crystal & system & method & calculated smallest valence-to-conduction band gap at the same k-point [eV] & measured \\
\hline
sodium chloride (NaCl) & uniaxial strain ε = +2% along [001] & GW (G0W0@PBEsol) & 7.930 & unstrained NaCl (rock-salt, Fm-3m): band gap 8.5 eV (approximate) \\